Computed values

We ran r2SCAN on Ge1 Ni4 Si3 [R3] and found that its mean atomic volume is 12 Å^3/atom.